Computed values

α-Al2O3 (R-3c, rhombohedral), interstitial tantalum, charge +2, spin 1/2, about Ci symmetry, nucleus: O with 4 Al at 1.88 to 2.20 Å and 1 Ta at 2.11 Å, 2.11 Å from the atom with the most spin, mean of 2 alike by HSE06 (remark: this charge is never the stable one) → ¹⁷O Fermi contact term 1.04 MHz, ¹⁷O dipolar hyperfine coupling T (A∥ = a_iso + 2T) -5.60 MHz, net spin within the atom's Voronoi cell 0.056 electrons, integrated p spin density inside the atomic PAW sphere 0.015 electrons
baddeleyite-type HfO2, pair made of interstitial hydrogen and substitutional zirconium on the hafnium site, charge 0, spin 1/2, about C1 symmetry, nucleus: O with 3 Hf at 2.13 to 2.21 Å and 1 Zr at 2.21 Å, 2.21 Å from the atom with the most spin by DD-PBE0 on HSE06 geometries (remark: this charge is never the stable one) → ¹⁷O Fermi contact term -0.98 MHz, ¹⁷O dipolar hyperfine coupling T (A∥ = a_iso + 2T) -2.97 MHz, eQV_zz/h at the ¹⁷O nucleus -0.88 MHz, net spin within the atom's Voronoi cell 0.038 electrons